compound; symmetry; functional; remark; ΔH_f [eV per atom]
Li3La; Pm-3m, No. 221; AM05; -; 0.30
PbTiSe3; P4mm, No. 99; DFT-PBEsol; -; -0.67
In3P2Sb; Imm2, No. 44; DFT (LDA); doubtful: it includes the strain energy of another functional's geometry; -0.15
TlLi2Sb; Fm-3m, No. 225; DFT-PBEsol; -; -0.44
TiNbMoAl5; P4/mmm, No. 123; DFT-r2SCAN; doubtful: it includes the strain energy of another functional's geometry; -0.32
W2CoB2; Immm; PET-OMat-S (machine-learned potential); -; -0.46
TiTaNb2; Fm-3m, No. 225; PET-MAD-S 1.6 (machine-learned potential); -; 0.02
CdGeN2; R-3m, No. 166; DFT-PBEsol; -; 0.23
TaNbN2; Pmm2; r2SCAN+SOC; -; -1.34
Nb3VN4; P-6m2; PET-OMat-S (machine-learned potential); -; -1.04
Ba2AsCl; R-3m, No. 166; PET-OMAD-S (machine-learned potential); -; -1.70
D022 NbAl3; I4/mmm, No. 139; WC; -; -0.43